[PBEsol ΔSCF on r²SCAN+rVV10 geometries] bare W(110), C atom (bonded to 3 C, and to W of the surface) of intact adsorbed benzaldehyde, coverage 0.88 per nm² (remark: its lab check passed, but had no case like this): core-level C 1s binding energy (from the Fermi level, calibrated to one measured line) = 284.68 eV
[RPBE ΔSCF on r²SCAN+rVV10 geometries] bare C54-phase TiSi2(001), C atom (bonded to H, C and 2 Co, and to Ti of the surface) of intact adsorbed dicobalt hexacarbonyl tert-butylacetylene, adsorbate coverage of 0.64 per nm² (remark: its lab check passed, but had no case like this; the thin slab distorts; the surface is metastable, as it has a lower form; partly dissociated, with a bond stretched by over 18%): core-level C 1s binding energy (from the Fermi level, calibrated to one measured line) = 283.57 eV
[PBEsol ΔSCF on r²SCAN+rVV10 geometries] clean AlN(10-10) slab, C atom (in C4H10Al; bonded to 2 H, C and Al, and to Al of the surface) of reacted AlEt3 (split into C4H10Al (on Al and N) and C2H5 (on Al)), adsorbate coverage of 1.08 per nm² (remark: its lab check passed, but had no case like this; other products may be lower): core-level C 1s binding energy (from the vacuum level of the adsorbate-free surface, calibrated to one measured line) = 289.29 eV
[RPBE ΔSCF on r²SCAN+rVV10 geometries] bare, distorted (100) surface of cubic TaN, C atom (bonded to 2 O, and to N and 2 Ta of the surface) of intact adsorbed CO2, adsorbate coverage of 0.65 per nm² (remark: its lab check passed, but had no case like this; the thin slab distorts; the surface is metastable, as it has a lower form; the slab is probably too thin, so it may be 0.4 eV off; a bond of the surface opens): core-level C 1s binding energy (from the Fermi level, calibrated to one measured line) = 286.93 eV
[HSE06 ΔSCF on r²SCAN+rVV10 geometries] hydroxylated α-Al2O3(0001) surface with 15.3 bridging OH groups per nm², C atom (in CH3AlClO3; bonded to 3 H and O) of the adsorbed product of the step O-AlMeCl* + O3 → O-AlCl(OOOMe)* (earlier: AlMe2Cl monomer binds at O-H and loses Me as CH4), adsorbate coverage of 0.73 per nm² (remark: its lab check passed, but had no case like this; the product may have lower forms): core-level C 1s binding energy (from the vacuum level of the adsorbate-free surface, calibrated to one measured line) = 290.54 eV
[HSE06 ΔSCF on r²SCAN+rVV10 geometries] fluorinated monoclinic HfO2(001) surface with 7.6 bridging F atoms per nm², C atom (bonded to O and 2 C) of intact adsorbed hexafluoroacetylacetone (enol), adsorbate coverage of 0.95 per nm² (remark: its lab check passed, but had no case like this; one of several forms of this termination; the surface is metastable, as it has a lower form; at best metastable, as a reacted form is lower): core-level C 1s binding energy (from the vacuum level of the adsorbate-free surface, calibrated to one measured line) = 292.48 eV
[PBEsol ΔSCF on r²SCAN+rVV10 geometries] (0001)-oriented β-Si3N4 with surface concentrations of 6.0 × 10¹⁴ NH2/cm² and 6.0 × 10¹⁴ NH/cm², C atom (in a molecule with no bond to the surface; bonded to H, 2 C and Zr; one of 5 alike) of intact adsorbed ZrCp(NMe2)3, adsorbate coverage of 0.67 per nm² (remark: its lab check passed, but had no case like this): core-level C 1s binding energy (from the vacuum level of the adsorbate-free surface, calibrated to one measured line) = 289.29 eV
[RPBE ΔSCF on r²SCAN+rVV10 geometries] bare Pt(111), C atom (bonded to O and Mo, and to Pt of the surface; one of 3 alike) of intact adsorbed Mo(CO)6, coverage 0.94 per nm² (remark: its lab check passed, but had no case like this; at best metastable, as a reacted form is lower): core-level C 1s binding energy (from the Fermi level, calibrated to one measured line) = 285.84 eV
[r²SCAN ΔSCF on r²SCAN+rVV10 geometries] bare Cu(111), C atom (bonded to 3 H and N; one of 8 alike) of intact adsorbed Ti(NMe2)4, coverage 0.67 per nm² (remark: its lab check passed, but had no case like this): core-level C 1s binding energy (from the Fermi level, calibrated to one measured line) = 285.69 eV
[HSE06 ΔSCF on r²SCAN+rVV10 geometries] hydroxylated m-ZrO2(001) at a bridging OH coverage of 7.5 nm⁻², C atom (in C12H29N3Ta; bonded to 2 H, N and C; one of 4 alike) of the adsorbed product of the step O-H* + Ta(NtBu)(NEt2)3 → O-Ta(NtBu)(NEt2)2* + HNEt2, adsorbate coverage of 0.93 per nm² (remark: its lab check passed, but had no case like this; the product may have lower forms): core-level C 1s binding energy (from the vacuum level of the adsorbate-free surface, calibrated to one measured line) = 290.23 eV
[r²SCAN ΔSCF on r²SCAN+rVV10 geometries] bare Ge(100), with buckled dimers (p(2×2)), C atom (bonded to H and 2 C; C-C 1.36 to 1.48 Å) of intact adsorbed Pt(MeCp)Me3, coverage 0.78 per nm² (remark: its lab check passed, but had no case like this; partly dissociated, with a bond stretched by over 18%; at best metastable, as a reacted form is lower; less sure, as electrons probably drifted into a level that the hole pulls down): core-level C 1s binding energy (from the vacuum level of the adsorbate-free surface, calibrated to one measured line) = 288.84 eV
[HSE06 ΔSCF on r²SCAN+rVV10 geometries] Si(100)-(2×1) with the dangling bond of every dimer atom saturated by one H, C atom (in C9H17N2Zr; bonded to H, 2 C and Zr; one of 5 alike) of the adsorbed product of the step Si-H* + ZrCp(NMe2)3 → Si-Zr(C5H5)(NMe2)2* + HNMe2, adsorbate coverage of 0.85 per nm² (remark: its lab check passed, but had no case like this; the product may have lower forms): core-level C 1s binding energy (from the vacuum level of the adsorbate-free surface, calibrated to one measured line) = 289.80 eV
[PBEsol ΔSCF on r²SCAN+rVV10 geometries] clean GaN(10-10) slab, C atom (bonded to 2 O, and to N of the surface) of intact adsorbed CO2, adsorbate coverage of 1.01 per nm² (remark: its lab check passed, but had no case like this; less sure, as electrons probably drifted into a level that the hole pulls down): core-level C 1s binding energy (from the vacuum level of the adsorbate-free surface, calibrated to one measured line) = 293.58 eV
[HSE06 ΔSCF on r²SCAN+rVV10 geometries] (101) face of alpha-cristobalite SiO2 with 2.4 O-bound trimethylsilyl groups and 2.4 OH groups per square nanometre, C atom (in a molecule with no bond to the surface; bonded to H, C and N; 0.2 Å above the adsorbate-free surface's top heavy atom) of intact adsorbed imidazole, adsorbate coverage of 0.61 per nm² (remark: its lab check passed, but had no case like this; one of several forms of this termination): core-level C 1s binding energy (from the vacuum level of the adsorbate-free surface, calibrated to one measured line) = 290.44 eV
[PBEsol ΔSCF on r²SCAN+rVV10 geometries] amorphous Ta2O5 with 4.7 OH per nm², C atom (in C7H12HfNO; bonded to H, 2 C and Hf; one of 5 alike) of the adsorbed product of the step O-Hf(C5H5)(NMe2)2* + H2O → O-Hf(C5H5)(NMe2)(OH)* + HNMe2 (earlier: HfCp(NMe2)3 binds at O-H and loses NMe2 as HNMe2), coverage 0.79 per nm² (remark: its lab check passed, but had no case like this; one small patch, and a learned potential made the glass; the surface is metastable, as it has a lower form; the product may have lower forms): core-level C 1s binding energy (from the vacuum level of the adsorbate-free surface, calibrated to one measured line) = 289.48 eV
[PBEsol ΔSCF on r²SCAN+rVV10 geometries] hydroxylated (001) surface of anatase TiO2 with 4.7 terminal OH groups per nm², C atom (bonded to 2 H and 2 C; one of 4 alike) of intact adsorbed HexSH, adsorbate coverage of 0.78 per nm² (remark: its lab check passed, but had no case like this; the real surface's full reconstruction is left out): core-level C 1s binding energy (from the vacuum level of the adsorbate-free surface, calibrated to one measured line) = 289.82 eV
[PBEsol ΔSCF on r²SCAN+rVV10 geometries] bare 4H-polytype SiC(11-20), C atom (in C5H7O2; bonded to H and 2 C, and to C of the surface) of reacted acetylacetone (enol) (split into C5H7O2 (on C and Si) and H (on C)), adsorbate coverage of 0.93 per nm² (remark: other products may be lower): core-level C 1s binding energy (from the vacuum level of the adsorbate-free surface, calibrated to one measured line) = 289.86 eV, core-level C 1s binding-energy shift (relative to the substrate's own line) = 1.76 eV
[r²SCAN ΔSCF on r²SCAN+rVV10 geometries] bare Ir(111), C atom (bonded to H, O and 2 C; one of 4 alike) of intact adsorbed Ti(OiPr)4, coverage 0.63 per nm² (remark: its lab check passed, but had no case like this): core-level C 1s binding energy (from the Fermi level, calibrated to one measured line) = 285.84 eV
[r²SCAN ΔSCF on r²SCAN+rVV10 geometries] clean (0001) surface of ruthenium, C atom (bonded to 2 H, N and C) of intact adsorbed HNEtMe, adsorbate coverage of 0.99 per nm² (remark: its lab check passed, but had no case like this): core-level C 1s binding energy (from the Fermi level, calibrated to one measured line) = 285.76 eV
[r²SCAN ΔSCF on r²SCAN+rVV10 geometries] (111) facet of In2O3 in the bixbyite structure, hydroxylated to 3.4 bridging OH per nm², C atom (in C5HF6O2; bonded to 3 F and C; C-F 1.32 to 1.35 Å, C-C 1.55 Å) of reacted hexafluoroacetylacetone (enol) (split into C5HF6O2 (on In) and H (on O)), adsorbate coverage of 0.56 per nm² (remark: its lab check passed, but had no case like this; other products may be lower; less sure, as electrons probably drifted into a level that the hole pulls down): core-level C 1s binding energy (from the vacuum level of the adsorbate-free surface, calibrated to one measured line) = 296.75 eV
[r²SCAN ΔSCF on r²SCAN+rVV10 geometries] clean (0001) surface of hexagonal La2O3, C atom (bonded to O and 2 C) of intact adsorbed acetylacetone (enol), adsorbate coverage of 0.83 per nm² (remark: its lab check passed, but had no case like this; at best metastable, as a reacted form is lower; a little less sure, as it converged slowly): core-level C 1s binding energy (from the vacuum level of the adsorbate-free surface, calibrated to one measured line) = 290.88 eV
[PBEsol ΔSCF on r²SCAN+rVV10 geometries] buckled-dimer Si0.5Ge0.5(100)p(2×2) surface without adsorbates, C atom (in C8H13Pt; bonded to H and 2 C; C-C 1.37 to 1.45 Å) of reacted Pt(MeCp)Me3 (split into C8H13Pt (on Ge and Si) and CH3 (on Si)), adsorbate coverage of 0.82 per nm² (remark: its lab check passed, but had no case like this; one random arrangement of the alloy; other products may be lower; less sure, as electrons probably drifted into a level that the hole pulls down): core-level C 1s binding energy (from the vacuum level of the adsorbate-free surface, calibrated to one measured line) = 289.19 eV
[HSE06 ΔSCF on r²SCAN+rVV10 geometries] hydroxylated (0001) slab of wurtzite ZnO (bridging OH: 5.6 nm⁻²), C atom (in C5H15N2Sn; bonded to 3 H and Sn) of the adsorbed product of the step O-H* + SnMe(NMe2)3 → O-SnMe(NMe2)2* + HNMe2, adsorbate coverage of 0.92 per nm² (remark: its lab check passed, but had no case like this; the slab has an unscreened polarization field; the slab's own field lowers the top's lines by roughly 0.2 eV against the substrate's; the product may have lower forms): core-level C 1s binding energy (from the vacuum level of the adsorbate-free surface, calibrated to one measured line) = 286.97 eV
[PBEsol ΔSCF on r²SCAN+rVV10 geometries] clean β-Ga2O3(010) surface, C atom (in C2H6Al; bonded to 3 H and Al, and to Ga of the surface) of reacted AlMe3 (split into C2H6Al (on Ga and O) and CH3 (on Ga)), adsorbate coverage of 0.73 per nm² (remark: its lab check passed, but had no case like this; the surface is metastable, as it has a lower form; other products may be lower): core-level C 1s binding energy (from the vacuum level of the adsorbate-free surface, calibrated to one measured line) = 290.69 eV